Calculated properties

TaW2Ru in C2/m
functional: DFT-r2SCAN
enthalpy of formation: -0.02 eV atom⁻¹

Zn5S4Se in Imm2
functional: DFT-r2SCAN
lowest q = 0 optical phonon frequency ν_opt (minus sign if imaginary): 62.30 cm⁻¹
isotropic average of the lattice thermal conductivity tensor at room temperature: 19.53 W/(m K)
directionally averaged lattice thermal conductivity at room temperature without isotope scattering: 20.63 W/(m K)

Rb2NaTcO4 in I-4
functional: MACE-MPA-0 (machine-learned potential)
elastic modulus C44: 13.32 GPa
Poisson's ratio νH in the Hill approximation: 0.329
isotropic aggregate VP: 3.614 km s⁻¹
vt (polycrystal): 1.826 km s⁻¹
Debye temperature from elastic constants: 226.5 K

ZrCuIn in P63mc
functional: SevenNet-l3i5 (machine-learned potential)
remark: doubtful: it relaxed to a cell whose proportions differ from the given one's by over 8%
elastic modulus C44: 34.59 GPa
Poisson's ratio νH in the Hill approximation: 0.392
isotropic aggregate VP: 4.109 km s⁻¹
vt (polycrystal): 1.731 km s⁻¹
Debye temperature from elastic constants: 218.5 K

ScInAl2N4 in P2/m
functional: PET-OMAD-S (machine-learned potential)
mean atomic volume: 10.0 Å^3/atom

Si2CGe in P3m1, +2.4% equibiaxial strain in (0001)
functional: DFT-r2SCAN
remark: doubtful
resistivity ρ at 300 K: 121.5 μΩ cm

Pt2CuGa in I4/mmm
functional: r2SCAN+SOC
N(E) within ~0.2 eV of EF: 0.249 states/eV per atom
⟨vF⟩: 9.457 10⁵ m/s

ZrTaTi2Ge2 in P4mm
functional: DFT-PBEsol
N(E) within ~0.2 eV of EF: 0.708 states/eV per atom
VRH shear modulus G: 73.57 GPa
E_Hill: 191.1 GPa
elastic modulus C11: 210.7 GPa
elastic modulus C12: 153.5 GPa
elastic modulus C13: 95.96 GPa

Sr4GeTeI2 in P2/m
functional: r2SCAN-L
average electron effective mass: 0.38 m_e

HfSnS4 in Pnc2
functional: MS-B86bl
enthalpy of formation: -0.75 eV atom⁻¹

BiMoN3 in Pmc21
functional: DFT-PBEsol
remark: doubtful
total (electronic + ionic) dielectric constant: 62.1

Li2MgHgSb2 in P-4m2
functional: PET-OMAD-S (machine-learned potential)
VRH shear modulus G: 19.78 GPa
E_Hill: 50.55 GPa
elastic modulus C11: 68.16 GPa
elastic modulus C12: 19.03 GPa
elastic modulus C13: 27.37 GPa
elastic modulus C33: 57.60 GPa

tetragonal molybdenum dioxide
functional: DFT-r2SCAN
N(E) within ~0.2 eV of EF: 0.208 states/eV per atom
spin polarisation of the electronic states near the Fermi level: 100 %

HfTa2 in P6/mmm
functional: HISS
calculated E_gap: 0.00 eV

Ca4AlAs in P4/mmm
functional: PET-OMat-S (machine-learned potential)
remark: without LO-TO splitting
maximum zone-center phonon frequency (no LO-TO splitting): 223 cm⁻¹

Nb2VSi2 in P4/mbm
functional: vdW-DF-cx
N(E) within ~0.2 eV of EF: 0.768 states/eV per atom

Ba2Au4ZnGaIn2 in C222, +1% equibiaxial strain in (001)
functional: DFT-r2SCAN
longest Ga–neighbour distance in the first coordination sphere: 2.737 Å
ε⊥ (normal to the (001) plane): -1.710 %

Al3PAs2 in P3m1, +2.4% equibiaxial strain in (0001)
functional: mTASK
calculated E_gap: 2.60 eV

Nb2Pd in I4/mcm, biaxially strained by -2.4% in the (001) plane, cell otherwise fixed
functional: DFT-HSE06
calculated E_gap: 0.00 eV

CaIrAl4Si2 in P4/mmm
functional: DFT-HSE06
mean atomic volume: 17.9 Å^3/atom

IrGaGe in F-43m
functional: DFT-PBEsol
bulk modulus K: 149 GPa

Cs3AuSeS in R3c
functional: DFT-HSE06
calculated Eg (direct): 2.944 eV

Y3Cu2Ag in P4/mmm
functional: HISS+SOC
N(E) within ~0.2 eV of EF: 0.495 states/eV per atom

MgCdSe2 in P-4m2, -2.4% equibiaxial strain in (001)
functional: DFT-PBEsol
E_strain: 4.422 meV/atom
avg. in-plane stress (+ = tension): -1.089 GPa